According to r2SCAN+rVV10 on rescaled rev-vdW-DF2 geometries, Ge substituting for one Rh atom 2.2 Å beneath the stepped Rh(211) surface (remark: the same calculation in rev-vdW-DF2 missed its lab check on pure metals; the slab may have a lower magnetic state) has a substitutional formation energy E_form (Ge supplied by solid germanium, Rh removed to solid rhodium) of -1.10 eV and a segregation energy ΔE_seg referenced to a like site 4.5 Å beneath the surface (negative values favour this site) of -0.46 eV.